Computed values

With MACE-MPA-0 (machine-learned potential), we obtain for Al4Ga2N3As3 (#156) a lowest optical phonon at the zone centre (negative if imaginary) of 43.18 cm⁻¹.
Calculations on Ni3Pt4Co2Fe3 (#10) with EAM (force field) yield a lowest optical phonon at the zone centre (negative if imaginary) of 47.67 cm⁻¹.
With MACE-MPA-0 (machine-learned potential), we obtain for Al5IrTi4 (#123) a lowest optical phonon at the zone centre (negative if imaginary) of 67.79 cm⁻¹.
With r2SCAN, we obtain for Cs2MgSnTe4 (I-42m) a lowest optical phonon at the zone centre (negative if imaginary) of 41.93 cm⁻¹.
Calculations on AuAg3Ti3 (#65) with MACE-MPA-0 (machine-learned potential) yield a lowest optical phonon at the zone centre (negative if imaginary) of 41.15 cm⁻¹.
Calculations on ScGeNO2 (#74) with MACE-MPA-0 (machine-learned potential) yield a lowest optical phonon at the zone centre (negative if imaginary) of -193.1 cm⁻¹.
Calculations on Ti3MoCo2Cu2 (P4mm) with SevenNet-l3i5 (machine-learned potential) yield a lowest optical phonon at the zone centre (negative if imaginary) of -43.11 cm⁻¹.
Calculations on BaCsP (#129) with MACE-MPA-0 (machine-learned potential) yield a lowest optical phonon at the zone centre (negative if imaginary) of 44.10 cm⁻¹.
Calculations on MnMoO4 (C2/c) with rVV10 (remark: not the ground state) yield a lowest optical phonon at the zone centre (negative if imaginary) of 76.77 cm⁻¹.
With PBEsol, we obtain for Mg3RuPd2Si3 (P-62m) a lowest optical phonon at the zone centre (negative if imaginary) of 106.2 cm⁻¹.
Calculations on Mo9TiZr2 (#71) with SevenNet-l3i5 (machine-learned potential) yield a lowest optical phonon at the zone centre (negative if imaginary) of 86.17 cm⁻¹.
Calculations on montroydite (HgO) (Pnma) (-0.75% uniaxial strain along [100]) with r²SCAN+D3(BJ) yield a lowest optical phonon at the zone centre (negative if imaginary) of 36.73 cm⁻¹.
With EAM (force field), we obtain for Fe2PtCu8 (C2/m) a lowest optical phonon at the zone centre (negative if imaginary) of 89.52 cm⁻¹.
Calculations on Hf2ScLiO6 (#146) with PBEsol yield a lowest optical phonon at the zone centre (negative if imaginary) of 144.3 cm⁻¹, a mean electronic relative permittivity of 4.479, a long-wavelength refractive index (mean over directions) of 2.116 and a birefringence (extraordinary less ordinary index) of -0.048.
With SevenNet-l3i5 (machine-learned potential), we obtain for ordered Ta0.8Nb0.2C (#87) a lowest optical phonon at the zone centre (negative if imaginary) of 91.24 cm⁻¹.
Calculations on Zn2CuAu (#59) (ε_biax = -1.6% in the (001) plane) with r2SCAN yield a lowest optical phonon at the zone centre (negative if imaginary) of 61.31 cm⁻¹.
Calculations on MgSnCd2O4 (#44) with MACE-MPA-0 (machine-learned potential) yield a lowest optical phonon at the zone centre (negative if imaginary) of -73.42 cm⁻¹.
With SevenNet-l3i5 (machine-learned potential), we obtain for LiNa2F6 (P321) (remark: doubtful: it relaxed to a cell whose proportions differ from the given one's by over 8%) a lowest optical phonon at the zone centre (negative if imaginary) of -217.3 cm⁻¹.
With PET-OMAD-S (machine-learned potential), we obtain for AgYS2 (#12) a lowest optical phonon at the zone centre (negative if imaginary) of 55.58 cm⁻¹.
With PET-OMAD-S (machine-learned potential), we obtain for AlRbAsH (#186) a lowest optical phonon at the zone centre (negative if imaginary) of 56.64 cm⁻¹.
Calculations on Lu3O8 (P-62m) with LDA+U yield a lowest optical phonon at the zone centre (negative if imaginary) of -380.9 cm⁻¹.
With PET-MAD-S 1.6 (machine-learned potential), we obtain for PbSrH6 (#148) a lowest optical phonon at the zone centre (negative if imaginary) of 99.77 cm⁻¹.
With PET-OMat-S (machine-learned potential), we obtain for PtCoCa2N (#123) a lowest optical phonon at the zone centre (negative if imaginary) of 55.03 cm⁻¹.
With PET-OMat-S (machine-learned potential), we obtain for In2SSe2 (#71) a lowest optical phonon at the zone centre (negative if imaginary) of -55.57 cm⁻¹.